Calculated properties

Task: estimate the r2SCAN meta-GGA result for NaHClBr (No. 8).
Answer: enthalpy of formation -1.21 eV/atom

Q: What does r2SCAN meta-GGA give for Zn substituting for In (next to 12 Cu, 3 Hf and 1 In) in HfCu8In3 (Cm) (1 in 9)?
A: The substitution energy is -0.04 eV.

Task: estimate the HSE06 hybrid DFT result for HfZrTi3N5 (No. 160).
Answer: enthalpy of formation -1.78 eV/atom

Q: What does r2SCAN meta-GGA give for the (010) surface of BaPt2InSn (P21/m) (4.7 Å film)?
A: The N(E) within ~0.2 eV of E_F is 0.458 states/eV per atom.

Q: What does r²SCAN+rVV10 give for a CoCu3In6(11-20) slab (No. 156) (4.5 Å slab) (remark: doubtful)?
A: The N(E) within ~0.2 eV of E_F is 0.542 states/eV per atom.

Q: What does r2SCAN meta-GGA give for the neutral point defect Ir_i in Sr2IrGe (No. 38) (32-site supercell)?
A: The N(E) within ~0.4 eV of E_F is 0.551 states/eV per atom.

Task: estimate the r²SCAN+SOC result for the neutral point defect Vac_Ga (8-fold site) in BaGa3Al4 (No. 123) (32-atom host supercell, chemical potentials taken from the elemental phases) (remark: doubtful: it includes the strain energy of another functional's geometry).
Answer: E_form 0.68 eV

Q: What does DFT (PBEsol) give for the (100) surface of HfO2 (Pmn21) (8.5 Å film)?
A: The calculated energy band gap is 2.97 eV.
Measurements on bulk HfO2 (amorphous) find a band gap of 5.7 eV (electron energy loss spectroscopy).